Task: estimate the GGA-PBEsol result for monoclinic Ga2Al3O8 (C2/m) (-1.5% uniaxial deformation along [100], cell otherwise fixed).
Answer: electronic density of states near the Fermi level (within about 0.4 eV) 0.369 states/eV per atom, strain-induced change in total energy 2.157 meV atom⁻¹ and applied uniaxial stress (σ > 0 for tension) -4.364 GPa